First-principles data

* Na₂MnGeSe₄ [I-4, #82]: r2SCAN+rVV10 shifted to the HSE06 gap refractive index n (λ → ∞) 2.28, optical dielectric constant 5.20, refractive index at 589 nm 2.46, long-wavelength Δn 0.112, Δn at 589 nm 0.114, E_onset (direct absorption, α = 1/μm) 2.49 eV
* C₁₃H₁₅N₂O₅PS [P-1, #2]: r2SCAN+rVV10 shifted to the HSE06 gap refractive index n (λ → ∞) 1.76, optical dielectric constant 3.08, refractive index at 589 nm 1.80, long-wavelength Δn 0.290, Δn at 589 nm 0.334, Abbe's number 22
* Ca₃Mg₂V₃O₁₂ [I4₁/acd, #142]: r2SCAN+U shifted to the HSE06 gap refractive index n (λ → ∞) 1.95, optical dielectric constant 3.81, refractive index at 589 nm 2.07, long-wavelength Δn 0.011, Δn at 589 nm 0.070, E_onset (direct absorption, α = 1/μm) 2.15 eV
* Ba₃Ca₂Ge₂N₆ [C2/c, #15]: r2SCAN shifted to the HSE06 gap refractive index n (λ → ∞) 2.30, optical dielectric constant 5.28, refractive index at 589 nm 2.42, long-wavelength Δn 0.031, Δn at 589 nm 0.037, Abbe's number 13